Calculated properties

Crystal & Symmetry & Method & Volume-normalized absorption cross section of a small nanosphere in water (400–700 nm) [μm²/μm³] & Volume-normalized absorption cross section of a small nanosphere in water (700–1350 nm) [μm²/μm³] \\
\hline
Ca2Pd3Ga4Sn & P-4m2 & r2SCAN meta-GGA & 25 & 4.4 \\